DFT results

Formula, Case, Method, Remark, Generalized stacking fault energy [mJ/m²]
halfway point of the 1/2[1-11](110) slip path in a random bcc W0.917Ru0.083 alloy, neglecting segregation, RPBE on r²SCAN geometries, not checked against measurements, 1387